Simulation summary

We ran HSE06 hybrid DFT on Al2AsSb [R-3m] and found that its density of states within about 0.4 eV of the Fermi level is 0.279 states/eV per atom. We ran r2SCAN meta-GGA on a neutral Te vacancy (next to 5 Ag and 1 Sb) in Ag3SbTe4 [C2/m] (24-atom supercell) and found that its density of states within about 0.4 eV of the Fermi level is 0.416 states/eV per atom. We ran r²SCAN+SOC on intermetallic Ti3Mn8Al [P3m1] and found that its density of states within about 0.4 eV of the Fermi level is 1.054 states/eV per atom. When NbCo4Ni [F-43m] is calculated with HISS, the density of states within about 0.4 eV of the Fermi level is 0.265 states/eV per atom, the spin polarisation near the Fermi level is 12.21 % and the largest spin moment on one atom is 1.915 μB. We ran r²SCAN+rVV10 on Co-site W (6-fold site) in Hf4Co7Ge6 (hafnium cobalt germanide) [Im-3m] (1/14 substitution) and found that its density of states within about 0.4 eV of the Fermi level is 0.437 states/eV per atom. When Mg2Rh3Si [Cmmm] is calculated with r²SCAN+SOC, the density of states within about 0.4 eV of the Fermi level is 0.231 states/eV per atom. When Hf2Se3 (hafnium selenide) [Cc] is calculated with BEEF-vdW, the density of states within about 0.4 eV of the Fermi level is 0.443 states/eV per atom. When Ti-site Mn (site 1 of 2) in Zr2Ti4NbN7 (zirconium titanium niobium nitride) [Immm] (Mn doping level: 25%) is calculated with vdW-DF-C09, the density of states within about 0.4 eV of the Fermi level is 0.426 states/eV per atom, the spin polarisation near the Fermi level is 3.83 %, the net spin moment of the cell is 3.763 μB and the largest spin moment on one atom is 3.616 μB. When W4Ge3Si5 [Amm2] is calculated with DFT (PBEsol), the density of states within about 0.4 eV of the Fermi level is 0.188 states/eV per atom. We ran HSE06 hybrid DFT on Ir-site Mn in L12 TiIr3 (1/24 substitution) and found that its density of states within about 0.4 eV of the Fermi level is 0.501 states/eV per atom, its spin polarisation near the Fermi level is -0.75 %, its net spin moment of the cell is 3.308 μB and its largest spin moment on one atom is 3.994 μB. We ran r²SCAN-L on half-Heusler HoPtSb and found that its density of states within about 0.4 eV of the Fermi level is 1.683 states/eV per atom, its spin polarisation near the Fermi level is -74.98 % and its largest spin moment on one atom is 3.523 μB. When Mn substituting for Cr in HfNbCr4 [F-43m] (1 in 16) is calculated with DFT (PBEsol), the density of states within about 0.4 eV of the Fermi level is 0.863 states/eV per atom. We ran rVV10 on AsP3 [Cm] and found that its density of states within about 0.4 eV of the Fermi level is 0.169 states/eV per atom. We ran BEEF-vdW on the neutral O interstitial in Pd5Cu5B2 (palladium copper boride) [F-43m] (24-atom supercell) and found that its density of states within about 0.4 eV of the Fermi level is 0.337 states/eV per atom. We ran HSE06 hybrid DFT on intermetallic PdAl3 [P21/m] and found that its density of states within about 0.4 eV of the Fermi level is 0.218 states/eV per atom. We ran DFT (PBEsol) on RhPtCuAl [F-43m] and found that its density of states within about 0.4 eV of the Fermi level is 0.432 states/eV per atom. We ran HSE06 hybrid DFT on Fe-site Zn in delta-FeAl3Si2 [Pbcn] (Zn doping level: 12.5%) and found that its density of states within about 0.4 eV of the Fermi level is 0.196 states/eV per atom. We ran DFT-LDA on Nb-site Ta in intermetallic NbIr2Rh [P4/mmm] (Ta doping level: 12.5%) and found that its density of states within about 0.4 eV of the Fermi level is 0.488 states/eV per atom. We ran optB86b-vdW on AlB2-type TaB2 [P6/mmm] and found that its density of states within about 0.4 eV of the Fermi level is 0.319 states/eV per atom. We ran r2SCAN meta-GGA on intermetallic Mg5AgZn2 [Fmmm] and found that its density of states within about 0.4 eV of the Fermi level is 0.301 states/eV per atom. We ran OFR2 on a neutral Y vacancy (next to 4 Ca and 8 Y) in intermetallic CaMgY2 [P4mm] (32-atom supercell) and found that its density of states within about 0.4 eV of the Fermi level is 1.361 states/eV per atom. We ran r2SCAN meta-GGA on LaRh2B2N [I4/mmm] and found that its density of states within about 0.4 eV of the Fermi level is 0.163 states/eV per atom. When A15 Mo3Sn [Pm-3n] is calculated with HSE06 hybrid DFT, the density of states within about 0.4 eV of the Fermi level is 0.462 states/eV per atom. When intermetallic Pd2Au16In9 [Cm] (widely separated impurity pair) is calculated with r2SCAN meta-GGA, the density of states within about 0.4 eV of the Fermi level is 0.311 states/eV per atom and the interaction energy of the pair (negative for attraction) is -0.048 eV.